Computed values

PET-OMat-S (machine-learned potential) gives cerium antimonide (CeSb<sub>5</sub>) (C2/m) a Debye temperature (elastic) of 181.0 K. PBEsol predicts that Cs2MnF4 (I4/mmm) has a Debye temperature (elastic) of 213.7 K. r2SCAN gives the La-Ru-Al compound LaRuAl (C2/m) a Debye temperature (elastic) of 263.9 K. r2SCAN gives aluminum sulfide (Al<sub>3</sub>S<sub>4</sub>) (Cmmm) a Debye temperature (elastic) of 554.5 K.